Calculated properties

rev-vdW-DF2 run on W3MoTe8 [Pmm2] (remark: doubtful) finished: m_h* (harmonic average over directions) = 0.523 m_e
PBE+D3(BJ) run on In₂GaAl₂Sb₅ [Cm, No. 8] finished: m_h* (harmonic average over directions) = 0.071 m_e
DFT (PBE) run on LiNbO3-type MgTiO₃ finished: m_h* (harmonic average over directions) = 1.911 m_e, isotropic shear modulus μ (Hill approximation) = 77.03 GPa, aggregate Young's modulus Y (VRH) = 198.4 GPa, elastic constant C11 = 298.3 GPa, elastic constant C12 = 115.9 GPa
DFT (PBE) run on Ag₅PS₄Cl₂ [Amm2, No. 38] finished: m_h* (harmonic average over directions) = 1.426 m_e
PBE+D3(BJ) run on Ba₃Ge₂ [P4₃2₁2, No. 96], constrained to the Ba₃Sn₂ lattice (remark: doubtful: the gap is so narrow that the bands may be inverted) finished: m_h* (harmonic average over directions) = 0.748 m_e
DFT (PBEsol) run on InAg₇O₄ [R3̄m, No. 166] finished: m_h* (harmonic average over directions) = 0.308 m_e
DFT (PBEsol) run on calcite-type ZnCO₃, -3% (101̄0) biaxial strain finished: m_h* (harmonic average over directions) = 1.520 m_e, strain energy per atom = 13.38 meV per atom, mean in-plane stress (negative in compression) = -7.271 GPa
DFT (PBEsol) run on Bi₂FeAlO₆ [R3, No. 146], shear strain of +6.75% between the [11̄00] and [0001] directions (remark: doubtful) finished: m_h* (harmonic average over directions) = 2.653 m_e
r2SCAN+rVV10 run on SnWO₅ [I4mm, No. 107] (remark: doubtful) finished: m_h* (harmonic average over directions) = 1.496 m_e
DFT (LDA) run on GeSi₂N₄ [Cc, No. 9] (remark: doubtful) finished: m_h* (harmonic average over directions) = 1.394 m_e
r2SCAN+rVV10 run on ScPbPCl₂ [P6̄m2, No. 187] finished: m_h* (harmonic average over directions) = 1.290 m_e
LAK run on BaNiF₄ [Cmc2₁, No. 36], uniaxial [100] strain of +0.75% (remark: doubtful) finished: m_h* (harmonic average over directions) = 8.004 m_e
MS2 run on Cu2GaAlO4 [C2/m] (remark: doubtful) finished: m_h* (harmonic average over directions) = 1.728 m_e
DFT (PBEsol) run on Cd₃Zn₂S₃Se₂ [Cm, No. 8], shear strain of +1.12% between the [001] and [010] directions finished: m_h* (harmonic average over directions) = 0.255 m_e, strain energy per atom = 0.147 meV per atom, τ_shear = 0.202 GPa
DFT (LDA) run on K₄SbVO₆ [P3, No. 143] (remark: doubtful) finished: m_h* (harmonic average over directions) = 8.422 m_e
GFN1-xTB (tight binding) run on SnGeSi₄N₈ [Pm, No. 6], uniaxial [100] strain of -1.2% finished: m_h* (harmonic average over directions) = 2.485 m_e, strain energy per atom = 1.022 meV per atom, applied uniaxial stress (σ > 0 for tension) = -2.174 GPa
SCAN run on Pb₂ZrTiO₆ [Pmm2, No. 25] (remark: doubtful) finished: m_h* (harmonic average over directions) = 0.542 m_e
DFT (PBEsol) run on AlBAs₂ [I2₁2₁2₁, No. 24] finished: m_h* (harmonic average over directions) = 0.293 m_e
DFT (PBE) run on c-BN, P = 3 GPa finished: m_h* (harmonic average over directions) = 0.522 m_e
DFT (PBE) run on CdZn5S4Se2 [P3m1], +1.6% uniaxial strain along [1-100] finished: m_h* (harmonic average over directions) = 0.340 m_e, strain energy per atom = 1.173 meV per atom, applied uniaxial stress (σ > 0 for tension) = 1.168 GPa
revPBE+D3 run on GaN, sheet finished: m_h* (harmonic average over directions) = 1.224 m_e
RPBE+D3 run on In₅AlP₆ [P3m1, No. 156] finished: m_h* (harmonic average over directions) = 0.173 m_e
DFT (r2SCAN) run on zinc-blende AlP [F-43m] finished: m_h* (harmonic average over directions) = 0.364 m_e
DFT (PBE) run on monoclinic HfO2 [P21/c] finished: m_h* (harmonic average over directions) = 2.456 m_e
DFT (PBEsol) run on Rh2O3(II)-type In₂O₃, uniaxial [001] strain of -3.6% (remark: doubtful) finished: m_h* (harmonic average over directions) = 1.956 m_e
DFT (r2SCAN) run on MgZn₃SSe₃ [Pm, No. 6], +2% (001) biaxial strain, out-of-plane dimension fixed finished: m_h* (harmonic average over directions) = 0.372 m_e, strain energy per atom = 7.404 meV per atom, mean in-plane stress (negative in compression) = 2.589 GPa
GFN1-xTB (tight binding) run on HfSi₄C₅ [R3m, No. 160] (remark: doubtful) finished: m_h* (harmonic average over directions) = 2.042 m_e
DFT (PBE) run on SnSiO₄ [P2₁, No. 4], uniaxial [001] strain of +0.75% (remark: doubtful) finished: m_h* (harmonic average over directions) = 4.554 m_e
DFT (PBE) run on InAl3Sb4 [Amm2], -1% uniaxial strain along [001] finished: m_h* (harmonic average over directions) = 0.119 m_e, strain energy per atom = 0.474 meV per atom, applied uniaxial stress (σ > 0 for tension) = -0.472 GPa
DFT (r2SCAN) run on K2ClBr [C2/m] finished: m_h* (harmonic average over directions) = 1.751 m_e
PBE+D3 run on LaHO2 [P21/m] finished: m_h* (harmonic average over directions) = 2.779 m_e
DFT (r2SCAN) run on Ca₂OF₂ [Cmmm, No. 65] (remark: doubtful) finished: m_h* (harmonic average over directions) = 2.659 m_e